| Crystal | Symmetry | Method | Remark | m$_{e}$* [m₀] |
|---|---|---|---|---|
| ZnAlSbTe | R3m | DFT-PBEsol | - | 0.11 |
| MgZn$_{4}$O$_{5}$ | Immm | DFT-PBEsol | - | 0.21 |
| Sc4SiGeO10 | I-4m2 | DFT-r2SCAN | - | 0.73 |
| Cs2SrZn2Se4 | C2/m | DFT-PBEsol | - | 0.22 |
| CsCdBrCl2 | P4/mmm | DFT (LDA) | - | 0.19 |
| Cd$_{4}$ZnHgS$_{6}$ | Cm | DFT-PBEsol | - | 0.10 |
| Al$_{2}$Si$_{2}$TeSe | P2/m | mTASK | doubtful | 0.54 |
| magnesium molybdate | C2/c | r²SCAN+D3(BJ)-ATM | - | 2.72 |
| Cd$_{3}$ZnTe$_{4}$ | Pmc2$_{1}$ | DFT-PBEsol | - | 0.06 |
| BaSr3N2FBr | P2/m | DFT-PBEsol | doubtful | 0.57 |
| SnGe$_{4}$Si | Cm | GAM | - | 0.02 |
| Bi$_{4}$Sb$_{2}$SeTe$_{8}$ | Cm | BEEF-vdW | - | 0.12 |
| VCdI$_{4}$ | C2/m | rVV10 | - | 0.45 |
| ScIn$_{3}$Ga$_{2}$Al$_{4}$N$_{10}$ | C2 | DFT-PBEsol | doubtful: it relaxed to a cell whose proportions differ from the given one's by over 8% | 0.24 |
| CdZn$_{2}$HgSe$_{4}$ | I$\bar{4}$ | TASK | - | 0.13 |
| cubic CsPbBr3 | Pm-3m | DFT-PBEsol | - | 0.19 |
| Pb$_{3}$CdSnTe$_{5}$ | Cm | r²SCAN+SOC | doubtful: the gap is so narrow that the bands may be inverted | 0.18 |
| Cs2LiCrBr6 | P-3m1 | DFT-PBEsol | doubtful | 1.61 |
| Sc$_{5}$CuS$_{8}$ | F$\bar{4}$3m | DFT-HSE06 | - | 0.57 |
| HgZn2Te3 | P3m1 | DFT-PBEsol | - | 0.03 |
| Rb$_{2}$Cu$_{2}$HfTe$_{4}$ | C222 | DFT-PBEsol | - | 0.48 |
| Al$_{3}$GaS$_{4}$Se$_{2}$ | Cm | DFT-PBEsol | - | 0.43 |
| Ta2NbSbO10 | Pm | DFT-PBEsol | doubtful | 1.19 |
| Na$_{2}$ThP$_{2}$ | P$\bar{3}$m1 | r²SCAN+D4+SOC | - | 0.66 |